DFT-r2SCAN predicts that Al2ScY2 (space group Immm, No. 71) has a field gradient Vzz (Al) of -1.45 ×10²¹ V/m², a field gradient's asymmetry (Al) of 0.16, a quadrupole coupling size (Al) of 5.14 MHz and a highest NQR line (Al) of 1.53 MHz.
DFT-r2SCAN gives Sr2Pd3PtSn4 (space group P-4m2) a field gradient Vzz (Pt) of 5.78 ×10²¹ V/m² and a field gradient's asymmetry (Pt) of 0.00.
DFT-r2SCAN predicts that K2HgZn2H6 (space group P-1) has a field gradient Vzz (Hg) of 5.92 ×10²¹ V/m² and a field gradient's asymmetry (Hg) of 0.43.
DFT-r2SCAN predicts that Pt2NiLa4 (space group C2/m, No. 12) has a field gradient Vzz (Pt) of -35.2 ×10²¹ V/m² and a field gradient's asymmetry (Pt) of 0.24.
DFT-r2SCAN gives BiAuPd2 (space group P4/mmm, No. 123) a field gradient Vzz (Au) of 8.39 ×10²¹ V/m² and a field gradient's asymmetry (Au) of 0.00.
r2SCAN+rVV10 gives Bi2Au2SrBa (space group P-3m1, No. 164) a field gradient Vzz (Au) of 31.7 ×10²¹ V/m², a field gradient's asymmetry (Au) of 0.00, a quadrupole coupling size (Au) of 419 MHz and a highest NQR line (Au) of 209 MHz.
r2SCAN+rVV10 gives LiBiHg2S4 (space group I-42m) a field gradient Vzz (Hg) of 0.48 ×10²¹ V/m², a field gradient's asymmetry (Hg) of 0.00, a quadrupole coupling size (Hg) of 4.51 MHz and a highest NQR line (Hg) of 2.26 MHz.
DFT-r2SCAN gives Pt3IrLa6 (space group P2_1/c, No. 14) a field gradient Vzz (Ir) of 15.2 ×10²¹ V/m², a field gradient's asymmetry (Ir) of 0.15, a quadrupole coupling size (Ir) of 301 MHz and a highest NQR line (Ir) of 151 MHz.
DFT-r2SCAN predicts that Cu3Ir2 (space group R-3m, No. 166) has a field gradient Vzz (Ir) of 4.48 ×10²¹ V/m², a field gradient's asymmetry (Ir) of 0.00, a quadrupole coupling size (Ir) of 88.4 MHz and a highest NQR line (Ir) of 44.2 MHz.
r2SCAN+U+rVV10 predicts that MnHgI2 (space group R-3m, No. 166) has a field gradient Vzz (Hg) of -0.73 ×10²¹ V/m², a field gradient's asymmetry (Hg) of 0.00, a quadrupole coupling size (Hg) of 6.80 MHz and a highest NQR line (Hg) of 3.40 MHz.
DFT-r2SCAN gives Cs2Hg(CO3)2 (space group C2/m) a field gradient Vzz (Hg) of 61.8 ×10²¹ V/m² and a field gradient's asymmetry (Hg) of 0.18.
r2SCAN+U predicts that ScMn2Ba3O9 (space group P6_3/mmc, No. 194) has a field gradient Vzz (Mn) of -0.26 ×10²¹ V/m², a field gradient's asymmetry (Mn) of 0.00, a quadrupole coupling size (Mn) of 2.05 MHz and a highest NQR line (Mn) of 0.616 MHz.
DFT-r2SCAN gives Er2Au (space group Pnma) a field gradient Vzz (Au) of -18.0 ×10²¹ V/m², a field gradient's asymmetry (Au) of 0.91, a quadrupole coupling size (Au) of 238 MHz and a highest NQR line (Au) of 135 MHz.
DFT-r2SCAN gives Au2GdSi2 (space group I4/mmm, No. 139) a field gradient Vzz (Gd) of 0.18 ×10²¹ V/m², a field gradient's asymmetry (Gd) of 0.46, a quadrupole coupling size (Gd) of 5.39 MHz, a highest NQR line (Gd) of 2.79 MHz, a field gradient Vzz (Au) of -12.5 ×10²¹ V/m² and a field gradient's asymmetry (Au) of 0.01.
DFT-r2SCAN predicts that AuLi10N3 (space group P-6m2, No. 187) has a field gradient Vzz (Au) of 2.16 ×10²¹ V/m², a field gradient's asymmetry (Au) of 0.00, a quadrupole coupling size (Au) of 28.6 MHz and a highest NQR line (Au) of 14.3 MHz.
DFT-r2SCAN predicts that AgPtPd2Sc4 (space group R-3m, No. 166) has a field gradient Vzz (Pt) of 3.64 ×10²¹ V/m² and a field gradient's asymmetry (Pt) of 0.00.
DFT-r2SCAN gives ScIr3B2 (space group P6/mmm) a field gradient Vzz (Ir) of 5.88 ×10²¹ V/m² and a field gradient's asymmetry (Ir) of 0.96.
DFT-r2SCAN predicts that Ga2Au2Sc5 (space group Cmce, No. 64) has a field gradient Vzz (Au) of -19.4 ×10²¹ V/m², a field gradient's asymmetry (Au) of 0.39, a quadrupole coupling size (Au) of 256 MHz and a highest NQR line (Au) of 131 MHz.
DFT-r2SCAN predicts that Pt2Mg9Ba (space group I4_1/amd, No. 141) has a field gradient Vzz (Pt) of 6.91 ×10²¹ V/m² and a field gradient's asymmetry (Pt) of 0.77.
DFT-r2SCAN gives SnAuAg (space group R-3m, No. 166) a field gradient Vzz (Au) of -2.35 ×10²¹ V/m², a field gradient's asymmetry (Au) of 0.00, a quadrupole coupling size (Au) of 31.1 MHz and a highest NQR line (Au) of 15.5 MHz.
DFT-r2SCAN predicts that FeSi-type OsSi has a field gradient Vzz (Os) of 24.6 ×10²¹ V/m², a field gradient's asymmetry (Os) of 0.00, a quadrupole coupling size (Os) of 511 MHz and a highest NQR line (Os) of 256 MHz.
DFT-r2SCAN predicts that Ba2AuGa7 (space group P4mm) has a field gradient Vzz (Au) of -7.46 ×10²¹ V/m², a field gradient's asymmetry (Au) of 0.00, a quadrupole coupling size (Au) of 98.7 MHz and a highest NQR line (Au) of 49.3 MHz.
DFT-r2SCAN gives IrYB4 (space group Pbam, No. 55) a field gradient Vzz (Ir) of 1.45 ×10²¹ V/m², a field gradient's asymmetry (Ir) of 0.53, a quadrupole coupling size (Ir) of 28.7 MHz and a highest NQR line (Ir) of 15.0 MHz.
r2SCAN+rVV10 predicts that Bi8Au3Ni (space group R-3, No. 148) has a field gradient Vzz (Au) of -2.84 ×10²¹ V/m² and a field gradient's asymmetry (Au) of 0.46.